Computed values

compound & space group & case & method & remark & substitution energy [eV] \\
\hline
Bi$_{2}$Si$_{3}$O$_{9}$ & No. 176 & Rh at the Bi position (Rh$_\text{Bi}$), 1/4 substitution & AM05 & doubtful: it includes the strain energy of another functional's geometry & 4.18 \\